First-principles data

A (100)-oriented surface of anduoite (ruthenium diarsenide) (11.0 Å film) was studied in DFT-r2SCAN (remark: doubtful: it includes the strain energy of another functional's geometry), where its surface energy equals 2.18 J/m2.